Calculated properties

TaNbC2 [P31m], neutral Ta-site vacancy (VTa) (3-fold site), 36-atom supercell, referenced to the pure elements by r2SCAN+SOC (remark: doubtful: it includes the strain energy of another functional's geometry) -> defect formation enthalpy ΔHf 2.68 eV
Nb6AlGa [Pm-3], neutral Nb-site vacancy (VNb), 32-atom supercell, referenced to the pure elements by PET-MAD-S 1.6 (machine-learned potential) -> defect formation enthalpy ΔHf 2.34 eV
Ga6AlSn [P4/mmm], neutral Ga vacancy (next to 4 Al and 8 Ga), 32-atom cell, from the pure elements by PBEsol+D3(BJ) (remark: doubtful: it includes the strain energy of another functional's geometry) -> defect formation enthalpy ΔHf 0.58 eV
Ca5SbP2 [I4/mcm], neutral Ca-site vacancy (VCa) (3-fold site), 32-atom supercell, referenced to the pure elements by PET-OMat-S (machine-learned potential) -> defect formation enthalpy ΔHf 1.89 eV
La2Rh4Ge3Si [P-4m2], neutral Ge-on-Si antisite defect (GeSi), 40-atom supercell, referenced to the pure elements by HSE (remark: doubtful: it includes the strain energy of another functional's geometry) -> defect formation enthalpy ΔHf 0.22 eV
W2Ir3Zn [P4/mmm], neutral Ir-site vacancy (VIr) (next to 4 Ir, 4 W and 4 Zn), 24-atom supercell, referenced to the pure elements by r²SCAN -> defect formation enthalpy ΔHf 2.39 eV
MoVPt2Se8 [P2], neutral Se-site vacancy (v_{Se}) (site 2 of 4), 24-atom supercell, referenced to the pure elements by BEEF-vdW (remark: doubtful: it includes the strain energy of another functional's geometry) -> defect formation enthalpy ΔHf 0.63 eV
Cd2Hg2STe3 [Pmm2], neutral Hg vacancy (next to 4 Te), 32-atom cell, from the pure elements by MACE-MPA-0 (machine-learned potential) -> defect formation enthalpy ΔHf 0.89 eV
La8SiGe5 [I-4], neutral N interstitial, 28-atom cell, from the pure elements by LDA (remark: doubtful: it includes the strain energy of another functional's geometry) -> defect formation enthalpy ΔHf -1.81 eV
Nb4Pd5 [I4/mmm], neutral Pd-site vacancy (VPd) (next to 4 Nb and 8 Pd), supercell size: 27 atoms, chemical potential limit: Pd-rich by HSE (remark: doubtful: it includes the strain energy of another functional's geometry) -> defect formation enthalpy ΔHf 2.23 eV
Ba3Mg4Au4 [Immm], neutral Ba-site vacancy (VBa) (14-fold site), 33-atom supercell, referenced to the pure elements by GGA-PBEsol -> defect formation enthalpy ΔHf 2.85 eV
Rh5Pt [P-62m], neutral Rh-on-Pt antisite defect (RhPt), supercell size: 36 atoms, chemical potential limit: Rh-rich by PET-OMat-S (machine-learned potential) -> defect formation enthalpy ΔHf 0.24 eV
CeRu2P2 [I4/mmm], neutral Ce-site vacancy (VCe), 25-atom supercell, referenced to the pure elements by LDA (remark: doubtful: it includes the strain energy of another functional's geometry) -> defect formation enthalpy ΔHf 3.75 eV
InGa7P8 [Amm2], neutral In-on-Ga antisite defect (InGa) (site 4 of 4), 32-atom supercell, referenced to the pure elements by GGA-PBEsol -> defect formation enthalpy ΔHf 0.72 eV
LiTaRuSi [F-43m], neutral Si-on-Ru antisite, 32-atom cell, from the pure elements by MACE-MPA-0 (machine-learned potential) -> defect formation enthalpy ΔHf 3.40 eV
Ga5Al2As2Sb5 [P1], neutral Al vacancy (next to 4 Sb), 28-atom cell, from the pure elements by GGA-PBEsol (remark: doubtful) -> defect formation enthalpy ΔHf 1.86 eV